orthorhombic CFLaN$_2$ (#63) / HSE06, of the electrons alone, at long wavelengths / refractive index anisotropy (Δn): 0.351 / index of refraction (n): 1.957
GeOSe (Cmc21) / r²SCAN, of the electrons alone / refractive index anisotropy (Δn): 0.622 / index of refraction (n): 2.200
cubic In$_2$S$_3$ (#206) / r²SCAN, of the electrons alone, at long wavelengths / refractive index anisotropy (Δn): 0.000 / index of refraction (n): 2.685; vs observed: In2S3 (γ, P-3m1): refractive index 3.06 (300 K, As-doped)
trigonal Ga$_2$Sb$_2$Te$_5$ (#156) / r²SCAN, of the electrons alone, at long wavelengths / refractive index anisotropy (Δn): 1.436 / index of refraction (n): 4.490